DFT results

- Ba2La2Cu2Se3S3 (Pm), +1.5% biaxial strain in the (001) plane: PBEsol+D3(BJ) theoretical direct gap Eg,dir 0.943 eV
- C16H10ZnN4O2 (No. 2), at 1 GPa: HSE06+D3(BJ) (remark: doubtful: the cell isn't fully relaxed) theoretical direct gap Eg,dir 3.367 eV, hole effective mass (harmonic mean over directions) 1.982 m_e